First-principles data

Q: What does AMSET without the carriers' screening of phonons (r2SCAN's bands fitted to HSE06's, with spin-orbit coupling) give for ZnSb$_2$ in P4$_1$2$_1$2, No. 92 (temperature: 600, bands: hse06, carriers: electrons, doping: 19)?
A: The polar optical phonon scattering rate of electrons in the pure crystal at 600 K is 13.8 per ps and the AMSET-predicted Seebeck coefficient α at 600 K for 10¹⁹ cm⁻³ electron doping is -482 μV K⁻¹.